Task: estimate the PBEsol ΔSCF on r²SCAN+rVV10 geometries result for a C atom (in C2H6Ga; bonded to 3 H and Ga; one of 2 alike) of the adsorbed product of the step O-H* + GaMe3 → O-GaMe2* + CH4 on hydroxylated α-Al2O3(0001), with 15.3 bridging OH per nm² (coverage 0.73 per nm²) (remark: not checked against measurements; the product may have lower forms).
Answer: C 1s binding energy shift with respect to C bound to 3 H and one Ga in gaseous trimethylgallium -1.37 eV

Task: estimate the collision-limit rate theory on ωB97M-V//ωB97X-D3(BJ) result for the gas-phase oxidative addition CoCp(CO) + SiH4 → CoH(SiH3)Cp(CO) (remark: this method missed its lab check on rates; no saddle was found, and the real rate may be far lower; needs a change of spin, so may be far slower; may be far slower at low pressure).
Answer: singlet-channel upper bound on log₁₀[k_∞(100 °C)/(cm³ molecule⁻¹ s⁻¹)] -9.4, singlet-channel upper bound on log₁₀[k_∞(200 °C)/(cm³ molecule⁻¹ s⁻¹)] -9.3, singlet-channel upper bound on log₁₀[k_∞(300 °C)/(cm³ molecule⁻¹ s⁻¹)] -9.4 and singlet-channel upper bound on log₁₀[k_∞(400 °C)/(cm³ molecule⁻¹ s⁻¹)] -9.7

Q: What does r²SCAN+rVV10 give for a free-standing (011) film of 8 cation layers cut from polar orthorhombic (Pca21) Hf0.5Zr0.5O2 (polar axis c, Hf and Zr in alternate planes, with 1 × (O replaced by N on the positive face and O replaced by F on the negative face) per 37 Å² cell) (remark: not checked against measurements)?
A: The distance between cation planes 1 and 2, counting from the positively polarised side is 1.284 angstrom, the distance between cation planes 2 and 3, counting from the positively polarised side is 2.006 angstrom, the distance between cation planes 3 and 4, counting from the positively polarised side is 1.716 angstrom, the distance between cation planes 4 and 5, counting from the positively polarised side is 1.842 angstrom, the distance between cation planes 5 and 6, counting from the positively polarised side is 1.738 angstrom and the distance between cation planes 6 and 7, counting from the positively polarised side is 1.875 angstrom.

Q: What does r²SCAN with half a core hole give for an O atom (neighbours Ga at 1.81 Å (which has 4 O), Ga at 1.89 Å (4 O), Zn at 2.04 Å (4 O)) in low-density amorphous InGaZnO4 (4.75 g/cm³) (melt-quench model no. 4, without defects, 1 eV smearing, energy calibration from the experimental ZnO peak position) (remark: not checked against measurements; a learned potential made the glass)?
A: The O K-edge σ_abs at peak 1 of 2 is 1.21 Mb and the σ_abs at O K-edge peak 2 of 2 is 1.11 Mb.

Q: What does HSE06 on r²SCAN geometries give for a Zn atom (bonded to 4 O; 3.79 Å from the defect) at an O vacancy (charge 0; the missing O was bonded to 1 In and 2 Ga; nearest metals In at 1.4 Å, Ga at 2.0 Å, Ga at 2.5 Å, Zn at 3.5 Å and Ga at 3.5 Å) in amorphous In-Ga-Zn oxide (In:Ga:Zn = 2:3:1) (remark: such values missed their lab check; a learned potential made the glass)?
A: The zinc-67 quadrupolar coupling C_Q is 17.7 MHz.

Task: estimate the PBE0-D3(BJ) on r²SCAN+rVV10 geometries result for the reaction Si-N + H2 → Si-H + H-N of one molecule with one Si-N bond in amorphous Si36N22C28H54 (SiCN:H, [H] = 39 at.%) (at one 1.77 Å bond picked for a low product, with the attacked Si bonded to 1 H, 1 N and 2 C, and the leaving N to 1 H and 2 Si at angles of 114° and 121° to the bond) (remark: barely checked against measurements; the glass is a bond-switching model; probably about 0.2 eV too low, to judge by coupled cluster on molecules).
Answer: energy of the activated complex relative to the free gas and the bare glass 2.09 eV and activation energy relative to the molecule's lowest-energy state next to the bond 2.21 eV

Q: What does ωB97M-V//ωB97X-D3(BJ) give for the gas-phase dissociative electron attachment e⁻ + TaEtCl4 → TaCl4⁻ + C2H5 (remark: not checked against measurements; a ground state's spin is unsure)?
A: The thermochemical threshold at 0 K is 0.24 eV.

Q: What does transition-state theory on HSE06-D3(BJ)//r²SCAN+rVV10 give for the reaction [CHO2]* + MoO2Cl2 → Cl* + [CHO2]MoO2Cl at a full inhibitor layer of HCOOH (bound by HCOOH + NH2* → CHO2* + NH3; 4.3 per nm²), less one molecule per cell, on amorphous Si3N4 with 4.3 NH2 and 4.3 NH per nm² (1.16 nm² cell, gas at 10 Pa) (remark: not checked against measurements; an unconfirmed saddle; its edge-sharing tetrahedra may be unusually reactive; one patch of a glass that a learned potential made; the separated products may be too high; the slab has a lower form; with estimated vibrations)?
A: The log10(r_net / s⁻¹) per site at 250 °C, competing reactions neglected is -4.9, the log10(r_net / s⁻¹) per site at 400 °C, competing reactions neglected is -3.7 and the log10(r_net / s⁻¹) per site at 550 °C, competing reactions neglected is -2.9.

Task: estimate the HSE06 result for Tc on Hf's site in monoclinic HfO2 [P21/c] (net spin 1 μB at charge -2 and 0 μB at charge -3) (remark: one charge is never the lowest (negative U)).
Answer: ΔQ (-2/-3) 6.86 amu^½ Å and peak atomic displacement for the -2/-3 charge-state pair 0.81 angstrom

Q: What does RPBE//rev-vdW-DF2 give for the reaction HBr* → Br* + H* on Si-terminated C54-TiSi2(111) precovered with 8.8 Br per nm² (A = 1.36 nm²) (remark: the surface itself rearranges; the layer has a lower arrangement that the search missed; the layer rearranges into a higher form than its reference, and a lower one may exist; the search may have missed a lower arrangement of the layer; may include a further rebuilding of the surface; the layer is metastable)?
A: The E_a,rev (from separately adsorbed products) is 1.50 eV.

Q: What does r²SCAN+rVV10 give for a rearranged form of hydroxylated hexagonal La2O3(0001), with OH, after adsorbing 6.7 HCl per nm² (1.20 nm² cell) (remark: a rebuilt layer, which a real surface needn't reach; from a provisional projection)?
A: The ⟨ICOHP⟩ of intact La–O back bonds before modification (lifted surface La bearing 2 added Cl) is -3.34 eV and the mean post-modification ICOHP of the unbroken back bonds to oxygen for a lifted surface lanthanum atom bonded to 2 of the added chlorine atoms is -3.09 eV.

Q: What does transition-state theory on ωB97M-V//r²SCAN+rVV10 give for the reaction [C4H11O2Si]* + Ru(tmm)(CO)3 → [C4H11O2Si]Ru(tmm)(CO)2* + CO (Ru(tmm)(CO)3 = tricarbonyl(trimethylenemethane)ruthenium) at a full inhibitor layer of butyltrihydroxysilane (bound by Si(nBu)(OH)3 + H* → SiC4H11O2* + H2O; 2.8 per nm²), less one molecule per cell, on a-SiO2 (4.1 OH/nm²) (surface cell area 1.45 nm², p = 10 Pa) (remark: not checked against measurements; from a constrained structure, not a true saddle; one patch of a glass that a learned potential made; the slab has a lower form; with estimated vibrations)?
A: The log10(r_net / s⁻¹) per site at 150 °C, competing reactions neglected is -15.7, the log10(r_net / s⁻¹) per site at 250 °C, competing reactions neglected is -13.0 and the log10(r_net / s⁻¹) per site at 350 °C, competing reactions neglected is -11.2.

Task: estimate the scalar-relativistic MP2 result for the Mn + In system (two neutral atoms in free space) (zero of energy at infinitely separated atoms, lowest electronic state obtained) (remark: not checked against measurements).
Answer: E_int at R = 0.7 Å 596.4 eV, E_int at R = 0.8 Å 359.6 eV, E_int at R = 0.9 Å 229.6 eV, E_int at R = 1 Å 151.1 eV, E_int at R = 1.1 Å 99.37 eV and E_int at R = 1.2 Å 64.18 eV

Task: estimate the rev-vdW-DF2//r²SCAN+rVV10 result for the reaction MoO2Cl2 → MoOCl2* + O* (dissociative adsorption) on Ru(0001) surface, no adsorbates or surface termination groups (surface supercell of 1.01 nm²) (remark: r2SCAN+rVV10 missed its lab check on barriers; a higher saddle may lie on the way; the saddle covers only a later part of the step; the saddle may be that of another motion).
Answer: activation energy from the adsorbed state 0.60 eV and E_TS − E(separated reactants) -2.53 eV

Q: What does transition-state theory on optB88-vdW//r²SCAN+rVV10 give for the reaction O-H* + MoO2Cl2 → O-MoO2Cl* + HCl at a full inhibitor layer of 3-hexyne (bound by hexyne + H* → C6H11*; 2.7 per nm²), less one molecule per cell, on a-TiO2 (4.1 OH/nm²) (surface cell area 1.46 nm², p = 10 Pa) (remark: not checked against measurements; an unconfirmed saddle; one patch of a glass that a learned potential made; the separated products may be too high; with estimated vibrations)?
A: The log10(r_net / s⁻¹) per site at 250 °C, competing reactions neglected is 4.2, the log10(r_net / s⁻¹) per site at 400 °C, competing reactions neglected is 4.1 and the log10(r_net / s⁻¹) per site at 550 °C, competing reactions neglected is 4.0.

Q: What does HSE06 on r²SCAN geometries give for 4H-SiC:In (P63mc, [In] = 1.3×10²¹ cm⁻³, 2.78% of C sites) (neutral dopant in a periodic supercell, hexagonal site with 4 Si neighbors, undoped r2SCAN lattice parameters, 3m site symmetry, without SOC) (remark: not checked against measurements)?
A: The calculated E_g (undoped host) is 3.137 eV.

Q: What does ωB97M-V//r²SCAN+rVV10 give for the reaction Cl* → Cl(g) (desorption of a radical) at a surface Si atom on otherwise hydrogen-covered 4H-SiC(11-20) (C-H at a neighbouring site, 1.07 nm² periodic surface cell) (remark: not checked against measurements)?
A: The desorption energy, ΔE_des is 5.09 eV.

Q: What does r²SCAN+rVV10 give for a free-standing ZrO2 slab (parent phase: monoclinic P21/c, orientation: (010), cation layers: 6) (each face with 2 extra O in peroxide form per 27 Å² surface cell) (remark: not checked against measurements)?
A: The surface energy per unit area (mean of both faces, relative to the crystal and free O2 at 0 K) is 1.5 J/m2, the total energy referenced to the bulk monoclinic (P21/c) crystal and isolated O2 molecules at T = 0 K is 423.7 meV per cation, the ΔE_rxn for bare film + O2 → surface peroxide, per O added (negative if exothermic) is -0.069 eV, the abs(E_vac(top face) − E_vac(bottom face)) is 0.01 eV and the change in ionization potential relative to the bare film (from the bulk VBM, averaged over both surfaces) is 0.13 eV.

Task: estimate the PBE0-D3(BJ)//ωB97X-D3(BJ) result for the gas-phase dissociative ionization e⁻ + ZrOI2 → ZrI2⁺ + O + 2 e⁻ (remark: not checked against measurements).
Answer: thermochemical threshold at 0 K 14.39 eV

Q: What does a collision-limit estimate on r²SCAN-D4//PBE0-D3(BJ) give for the gas-phase reaction Bi(OiPr)3 → Bi(OiPr)2 + OiPr (remark: not checked against measurements)?
A: The log₁₀ of the upper-bound high-pressure-limit rate coefficient in s⁻¹ at 200 °C is -8.5, the log₁₀ of the upper-bound high-pressure-limit rate coefficient in s⁻¹ at 300 °C is -3.4 and the log₁₀ of the upper-bound high-pressure-limit rate coefficient in s⁻¹ at 400 °C is 0.2.

Task: estimate the r2SCAN result for LiNbO3 [R3c] (LiNbO3-type structure, in tension along [10-1-1], other stresses relaxed) (remark: not checked against measurements).
Answer: critical engineering strain ε_c at peak tensile stress 8.8 %

Task: estimate the RPBE//rev-vdW-DF2 result for SiH2OH surface species on an WSi2(112) slab (tetragonal, Si-terminated) (remark: the same calculation in rev-vdW-DF2 missed its lab check; some starts fell apart, so it may be short-lived).
Answer: ΔE_form with H2O, SiH4 and H2 gases as the energy reference -0.92 eV

Task: estimate the rev-vdW-DF2 result for adsorbed W(CO)6 on bare Ta(110) (coverage 0.81 × 10¹⁴ cm⁻², molecular state) (remark: the same calculation in r2SCAN+rVV10 missed its lab check; at best metastable, as a reacted form is lower in r2SCAN+rVV10).
Answer: adsorption energy (negative if bound) -7.38 eV

Task: estimate the r2SCAN result for an O atom (bonded to 1 In and 2 Ga; 3.98 Å from the defect) at interstitial H (charge -1; as a hydroxyl; nearest metals Ga at 2.4 Å, Ga at 2.5 Å, Ga at 2.5 Å, Ga at 2.8 Å and In at 2.9 Å) in amorphous In-Ga oxide (In:Ga = 1:1) (remark: not checked against measurements; a learned potential made the glass; it may ionize in a larger cell; metals trap two of the electrons, and in HSE06 such forms are almost never as stable as charge +1; includes a lasting rearrangement of the glass; without the cell's charged background, about 0.2 eV higher per unit of positive charge; with the core hole its sign may differ).
Answer: initial-state O 1s core-level shift (CLS) from the mean O binding energy in the defect-free film 0.06 eV and O 1s binding energy shift in the initial-state approximation, relative to the same atom without the defect 0.09 eV

Q: What does r2SCAN give for the (Li_i + In_Si) complex in c-elemental silicon (defect charge of 0) (remark: such values missed their lab check; one k-point can split like atoms by about 0.3 eV; the frozen core may make Si's shifts 10 to 20% too large)?
A: The initial-state E_B(defective) − E_B(pristine) for Si 2p, averaged over 3 atoms 2.4 Å from the defect center is -0.33 eV, the initial-state E_B(defective) − E_B(pristine) for Si 2p, averaged over 3 atoms 3.2 Å from the defect center is 0.16 eV, the silicon 2p initial-state core-level shift (CLS) in binding energy with respect to the pristine crystal, for the one atom with the lower value among 2 inequivalent types 3.7 Å from the center of the defect is -0.40 eV, the initial-state ΔE_B(Si 2p) w.r.t. perfect crystal (avg. of 3 atoms at r = 3.7 Å from defect center, higher-valued of 2 site types at this r) is 0.20 eV, the initial-state Si 2p core-level binding energy shift relative to the pristine crystal for an atom 4.0 Å from the defect center is -0.05 eV and the initial-state E_B(defective) − E_B(pristine) for Si 2p, averaged over 3 atoms 4.8 Å from the defect center is -0.09 eV.

Task: estimate the ωB97M-V//ωB97X-D3(BJ) result for gas-phase negative ion formation via e⁻ + NbH5 → NbH4 + H⁻ (remark: not checked against measurements).
Answer: thermochemical threshold at 0 K 1.56 eV

Task: estimate the RPBE result for MeSH adsorbed on bare RuO2(110) (coverage 0.85 × 10¹⁴ cm⁻², molecular state) (remark: the slab's magnetism is unchecked; at best metastable, as a reacted form is lower in r2SCAN+rVV10).
Answer: min. d(S–Ru), adsorbate S to surface Ru 2.48 angstrom

Q: What does LDA give for ZrO2 (polar orthorhombic Pca2₁) doped with Al on 6.25% of the cation sublattice and charge-balanced by vacancies on 1.56% of O sites (ε_xx = ε_yy = 0% referred to the polar phase's (111) plane, this phase's own lowest-energy orientation, one SQS realization, Zr30Al2O63) (remark: not checked against measurements)?
A: The relative energy with respect to the ferroelectric Pca2_1 film is 0.0 meV per formula unit.

Task: estimate the PBE0-D3(BJ)//ωB97X-D3(BJ) result for gaseous CrOCl4 (name: tetrachlorooxochromium) (remark: not checked against measurements).
Answer: EA_ad 5.08 eV and anion VDE 5.24 eV

Q: What does scalar-relativistic r²SCAN give for an isolated pair of neutral Na and La atoms (lowest electronic state found, classical scattering by the repulsive part of the potential, Na striking La at rest, by laboratory energy) (remark: not checked against measurements)?
A: The nuclear stopping cross section at 117 eV is 111 eV Å², the nuclear stopping cross section at 350 eV is 188 eV Å², the nuclear stopping cross section at 1166 eV is 318 eV Å² and the nuclear stopping cross section at 3497 eV is 449 eV Å².

Task: estimate the r²SCAN+rVV10 result for polar orthorhombic ZrO2 (space group 29) with a cation-site Ce fraction of 9.38% (zero stress, single Zr29Ce3O64 SQS, single domain, axis 1 ∥ long axis, axis 3 ∥ P (fluorite reference)) (remark: not checked against measurements).
Answer: elastic tensor component C44 83 GPa, elastic tensor component C55 81 GPa and elastic tensor component C66 115 GPa

Task: estimate the a collision-limit estimate on ωB97M(2)//PBE0-D3(BJ) result for the gas-phase reaction Mg(OAc)2 → Mg(OAc) + OAc (remark: not checked against measurements).
Answer: log₁₀ of the upper-bound high-pressure-limit rate coefficient in s⁻¹ at 200 °C -37.9, log₁₀ of the upper-bound high-pressure-limit rate coefficient in s⁻¹ at 300 °C -27.7 and log₁₀ of the upper-bound high-pressure-limit rate coefficient in s⁻¹ at 400 °C -20.5